We ran a hydrogen-like model (on r²SCAN+rVV10's band mass) on sodium substituting for calcium (NaCa) in Ca2ZnN2 [I4/mmm] (remark: a hydrogen-like estimate) and found that its defect acceptor level above the valence band edge is 0.08 eV and its depth of the defect's deepest level from the nearer band edge is 0.08 eV.